First-principles data

Calculations on a Pd atom occupying a Pt lattice site in Al2 Pt1 Ru1 (P4/mmm) (on 1 of 8 sublattice sites) with optPBE-vdW (remark: doubtful: it includes the strain energy of another functional's geometry) yield a substitution energy E_sub of 0.36 eV. Calculations on a Pu atom occupying a U lattice site in Ba1 K4 O12 U3 (Im3̄m) (on 1 of 6 sublattice sites) with PBEsol yield a total spin moment per cell of 2 μB. Calculations on an O atom occupying a C lattice site (site 1 of 3) in C3 Hf5 N3 Ti1 (P3m1) (on 1 of 9 sublattice sites) with PBEsol yield a DOS within ~0.4 eV of EF of 0.270 states/eV per atom. With LDA, we obtain for the (001) surface of Ca3MgIn (Cmcm) (8.2 Å film) (remark: doubtful: it includes the strain energy of another functional's geometry) a surface energy per unit area of 0.69 J/m2. With r2SCAN+rVV10, we obtain for a Cr atom occupying a Ta lattice site in wolframite-type gallium orthotantalate (on 1 of 8 sublattice sites) a total spin moment per cell of 1 μB and a maximum spin magnetic moment on a single atom of 0.883 μB. With rSCAN, we obtain for the (10-10) surface of Pb6Se5Te (P-3m1) (7.5 Å film) (remark: doubtful: it includes the strain energy of another functional's geometry) a surface energy per unit area of 0.38 J/m2. With PBEsol, we obtain for Pt substituting for Ni in ilmenite NiTiO3 (R-3) (1 in 8) (remark: not the ground state) a total spin moment per cell of 14 μB and a maximum spin magnetic moment on a single atom of 1.496 μB. Calculations on a film with its surfaces parallel to the (112̄0) planes of Ni1 Si2 Sr1 (~10 Å thick, indexed on the ordered crystal's axes, outermost Ni replaced by Pd) with HSE06 yield an E_vac − EF of 3.44 eV. As measured, Mn (α, I-43m) has a work function of 3.83 eV. Calculations on the (0001) surface of Mn (R-3m) (9.9 Å film) with r²SCAN yield an E_vac − EF of 5.11 eV. With PBEsol, we obtain for Cd4 Hg1 S4 Se1 (Imm2) a me* of 0.06 m₀. Calculations on neutral interstitial O in Br2 H4 Mg1 O2 (C2/m) (27-atom supercell, referenced to the pure elements) with PBEsol (remark: doubtful) yield an E_f of 0.67 eV. Calculations on Bi4 Rh1(1 1 0) (P4/nbm) (19.9 Å slab) with rev-vdW-DF2 (remark: doubtful: it includes the strain energy of another functional's geometry) yield a surface energy per unit area of 0.67 J/m2. Calculations on Ba1 In2 P2 (C2/m) with evGW0@r2SCAN yield a computed Eg of 0.66 eV. With r²SCAN, we obtain for Fe2 N1 Ni1 Pt1 (P4/mmm) an a of 3.856 Å and a unit-cell parameter c of 3.785 Å. With r²SCAN, we obtain for a neutral Si vacancy (site 1 of 3) in VRu4Si3 (P4/mmm) (32-atom cell, from the pure elements) an E_f of 0.30 eV. With HSEsol, we obtain for a film with its surfaces parallel to the (100) planes of Ge1 K2 Mg1 Se4 (with a thickness of about 12 Å, orientation given in the ordered crystal's own axes) an EA of 3.43 eV.